Simulation summary

[r²SCAN] CaRu2O6 (space group P-31m): electrons per atom (filled shells, Ru 4d) = 5.5, band centre from the valence band top (filled shells, Ru 4d) = -4.25 eV, electrons per atom (filled shells, O 2p) = 4.9, band centre from the valence band top (filled shells, O 2p) = -3.41 eV
[r²SCAN] Sr5Cu2In (space group I4/mcm): electrons per atom (filled shells, Cu 3d) = 9.9, band centre from the Fermi level (filled shells, Cu 3d) = -2.89 eV, electrons per atom (filled shells, In 5s) = 1.7, band centre from the Fermi level (filled shells, In 5s) = -5.18 eV, electrons per atom (filled shells, In 5p) = 3.6, band centre from the Fermi level (filled shells, In 5p) = -1.03 eV
[r²SCAN] EuGd2BeO5 (space group P21/c): electrons per atom (filled shells, Eu 5d) = 0.9, band centre from the valence band top (filled shells, Eu 5d) = -5.65 eV, electrons per atom (filled shells, Eu 4f) = 6.9, band centre from the valence band top (filled shells, Eu 4f) = -0.17 eV, electrons per atom (filled shells, Gd 5d) = 1.2, band centre from the valence band top (filled shells, Gd 5d) = -5.97 eV
[r²SCAN] scheelite-type KTcO4: electrons per atom (filled shells, K 3p) = 6.0, band centre from the valence band top (filled shells, K 3p) = -10.18 eV, electrons per atom (filled shells, Tc 4d) = 4.2, band centre from the valence band top (filled shells, Tc 4d) = -3.97 eV, electrons per atom (filled shells, O 2p) = 4.7, band centre from the valence band top (filled shells, O 2p) = -1.59 eV
[r2SCAN+rVV10] KNa2AgBr4 (space group Cmcm): electrons per atom (filled shells, K 3p) = 6.0, band centre from the valence band top (filled shells, K 3p) = -12.43 eV, electrons per atom (filled shells, Ag 4d) = 9.9, band centre from the valence band top (filled shells, Ag 4d) = -2.12 eV, electrons per atom (filled shells, Br 4p) = 5.7, band centre from the valence band top (filled shells, Br 4p) = -1.58 eV
[r²SCAN] La2RuZn (space group Amm2): electrons per atom (filled shells, La 5d) = 2.3, band centre from the Fermi level (filled shells, La 5d) = -1.72 eV, electrons per atom (filled shells, La 4f) = 0.2, band centre from the Fermi level (filled shells, La 4f) = -1.35 eV, electrons per atom (filled shells, Ru 4d) = 7.5, band centre from the Fermi level (filled shells, Ru 4d) = -1.67 eV
[r²SCAN] PdAu2Ge4 (space group P2/m): electrons per atom (filled shells, Pd 4d) = 9.2, band centre from the Fermi level (filled shells, Pd 4d) = -3.81 eV, electrons per atom (filled shells, Au 5d) = 9.6, band centre from the Fermi level (filled shells, Au 5d) = -5.14 eV, electrons per atom (filled shells, Ge 4s) = 1.6, band centre from the Fermi level (filled shells, Ge 4s) = -8.22 eV
[r²SCAN] La2MgAg2 (space group P4/mbm): electrons per atom (filled shells, La 5d) = 2.5, band centre from the Fermi level (filled shells, La 5d) = -1.61 eV, electrons per atom (filled shells, La 4f) = 0.1, band centre from the Fermi level (filled shells, La 4f) = -1.52 eV, electrons per atom (filled shells, Ag 4d) = 9.7, band centre from the Fermi level (filled shells, Ag 4d) = -5.37 eV